Computed values

Crystal & Symmetry & System & Functional & Result \\
\hline
Ga3Al5N7P & P3m1 & +1.5% shear strain between [1-100] and [0001] & r2SCAN & ⟨dNN⟩ 1.935 Å; shortest bond length from Ga to its first coordination sphere 1.950 Å; maximum first-shell Ga–neighbour separation r_max 2.197 Å \\
V6Cr5In & Immm & on the lattice of V6Cr5Al & r2SCAN & ⟨dNN⟩ 2.469 Å; average distance from the In site to its 14 nearest neighbors 2.747 Å \\
Ca2CuF8 & C2/m & +3% biaxial strain in the (010) plane, other dimensions held & r2SCAN & ⟨dNN⟩ 1.993 Å; maximum first-shell Ca–neighbour separation r_max 2.544 Å \\
BaSc2SnO6 & P4/mmm & on the lattice of BaAl2SnO6 & r2SCAN & ⟨dNN⟩ 2.014 Å; average distance from the Sc site to its 6 nearest neighbors 1.899 Å \\
Cs2SnGeI6 & R3m & +2% uniaxial strain along [11-20], other dimensions held & PBEsol & ⟨dNN⟩ 3.192 Å; shortest bond length from Sn to its first coordination sphere 3.015 Å; maximum first-shell Sn–neighbour separation r_max 3.160 Å \\
PbZn3SSe3 & Pmm2 & +1.5% uniaxial strain along [010], other dimensions held & HSE06 & ⟨dNN⟩ 2.515 Å; shortest bond length from Zn to its first coordination sphere 2.412 Å; maximum first-shell Zn–neighbour separation r_max 2.727 Å \\
FeSi-type RuGe & - & +1.5% uniaxial strain along [001], other dimensions held & r2SCAN & ⟨dNN⟩ 2.457 Å; shortest bond length from Ru to its first coordination sphere 2.457 Å; maximum first-shell Ru–neighbour separation r_max 2.994 Å \\
AuCu4In & Cmmm & on the lattice of AuAg4In & r2SCAN & ⟨dNN⟩ 2.690 Å; average distance from the Cu site to its 12 nearest neighbors 2.887 Å \\
thortveitite-type In2Ge2O7 & C2/m & +3% shear strain between [001] and [010] & HSE06 & ⟨dNN⟩ 1.809 Å; shortest bond length from Ge to its first coordination sphere 1.721 Å; maximum first-shell Ge–neighbour separation r_max 1.757 Å \\
PbBiSe2F & P4/nmm & on the lattice of BaBiSe2F & HSE06 & ⟨dNN⟩ 2.702 Å; average distance from the Pb site to its 4 nearest neighbors 2.607 Å \\
CsCdTlP2 & C2/m & on the lattice of CsCdInP2 & r2SCAN & ⟨dNN⟩ 2.784 Å; average distance from the Tl site to its 6 nearest neighbors 2.989 Å \\
ReMoS4 & - & sheet & r2SCAN & ⟨dNN⟩ 2.380 Å; thickness d from the bottommost to the topmost atom 3.220 Å; a-axis length 5.481 Å; cell parameter along the b axis 6.408 Å; average distance from the Re site to its 6 nearest neighbors 2.391 Å \\
selenious anhydride (SeO2) & Pmc2_1 & +2% biaxial strain in the (010) plane, other dimensions held & HSE06+D3 & ⟨dNN⟩ 1.676 Å; shortest bond length from O to its first coordination sphere 1.614 Å; maximum first-shell O–neighbour separation r_max 1.798 Å \\
Mg2Cd3S2Te3 & R3m & on the lattice of Mg2Zn3S2Te3 & r2SCAN & ⟨dNN⟩ 2.535 Å; average distance from the Cd site to its 4 nearest neighbors 2.606 Å \\
Cr8Ru & I4/mmm & +3% biaxial strain in the (001) plane, other dimensions held & r2SCAN & ⟨dNN⟩ 2.454 Å; shortest bond length from Ru to its first coordination sphere 2.585 Å; maximum first-shell Ru–neighbour separation r_max 2.955 Å \\
B4 magnesium selenide & - & -2.25% uniaxial strain along [11-20], other dimensions held & HSE06 & ⟨dNN⟩ 2.551 Å; shortest bond length from Se to its first coordination sphere 2.551 Å; maximum first-shell Se–neighbour separation r_max 2.564 Å \\
CuV3O8 & C2/m & +1% biaxial strain in the (010) plane, other dimensions held & r2SCAN & ⟨dNN⟩ 1.735 Å; shortest bond length from Cu to its first coordination sphere 1.891 Å; maximum first-shell Cu–neighbour separation r_max 1.891 Å \\
Na2BaSrB2O6 & Cm & +2% biaxial strain in the (100) plane, other dimensions held & HSE06 & ⟨dNN⟩ 1.763 Å; shortest bond length from Ba to its first coordination sphere 2.730 Å; maximum first-shell Ba–neighbour separation r_max 3.491 Å \\
RhPdAs & P4/nmm & +1.6% uniaxial strain along [100], other dimensions held & r2SCAN & ⟨dNN⟩ 2.416 Å; shortest bond length from Pd to its first coordination sphere 2.403 Å; maximum first-shell Pd–neighbour separation r_max 2.403 Å \\
SnC & P63mc & +1.6% uniaxial strain along [11-20], other dimensions held & r2SCAN & ⟨dNN⟩ 2.193 Å; shortest bond length from Sn to its first coordination sphere 2.192 Å; maximum first-shell Sn–neighbour separation r_max 2.202 Å \\
Ge4SPoTe2 & Fmm2 & +2.4% biaxial strain in the (001) plane, other dimensions held & HSE06 & ⟨dNN⟩ 2.667 Å; shortest bond length from Po to its first coordination sphere 3.034 Å; maximum first-shell Po–neighbour separation r_max 3.149 Å \\
Sr2Pb3O8 & C2/m & on the lattice of Sr2Sn3O8 & HSE06 & ⟨dNN⟩ 2.161 Å; average distance from the Pb site to its 6 nearest neighbors 2.144 Å \\
BeHgCdS3 & Imm2 & on the lattice of BeHgZnS3 & r2SCAN & ⟨dNN⟩ 2.287 Å; average distance from the Cd site to its 4 nearest neighbors 2.450 Å \\
MnFe2CoNi2 & Pmmm & on the lattice of MnFe2PtNi2 & PBEsol & ⟨dNN⟩ 2.519 Å; average distance from the Co site to its 12 nearest neighbors 2.545 Å \\
rocksalt aluminium nitride & - & -3% uniaxial strain along [110], other dimensions held & HSE06 & ⟨dNN⟩ 1.985 Å; shortest bond length from N to its first coordination sphere 1.985 Å; maximum first-shell N–neighbour separation r_max 2.015 Å \\
MgCdS2 & P4/mmm & on the lattice of MgCdSe2 & r2SCAN & ⟨dNN⟩ 2.797 Å; average distance from the S site to its 6 nearest neighbors 2.798 Å \\
FeTi2Ga2 & P4/mbm & +3% biaxial strain in the (001) plane, other dimensions held & PBEsol & ⟨dNN⟩ 2.537 Å; shortest bond length from Ga to its first coordination sphere 2.521 Å; maximum first-shell Ga–neighbour separation r_max 2.701 Å \\
NaAg2PCl6 & R3 & - & r2SCAN+D3(BJ) & ⟨dNN⟩ 2.335 Å; average distance from the Na site to its 3 nearest neighbors 2.637 Å \\
AgAs2BiSe6 & - & 2D form, on the lattice of AgP2BiSe6 & PBEsol & ⟨dNN⟩ 2.436 Å; thickness d from the bottommost to the topmost atom 3.623 Å; average distance from the As site to its 4 nearest neighbors 2.390 Å \\
PbSnS2 & Amm2 & on the lattice of PbSnSe2 & r2SCAN+rVV10 & ⟨dNN⟩ 2.609 Å; mean radius of the first coordination shell around the sulfur site 2.897 Å \\
Ta2Nb2VN5 & P-6m2 & +3% biaxial strain in the (0001) plane, other dimensions held & r2SCAN & ⟨dNN⟩ 2.231 Å; shortest bond length from V to its first coordination sphere 2.184 Å; maximum first-shell V–neighbour separation r_max 2.184 Å \\
Ta2WVTe8 & P3m1 & +1.6% biaxial strain in the (0001) plane, other dimensions held & r2SCAN+rVV10 & ⟨dNN⟩ 2.776 Å; shortest bond length from V to its first coordination sphere 2.734 Å; maximum first-shell V–neighbour separation r_max 2.735 Å \\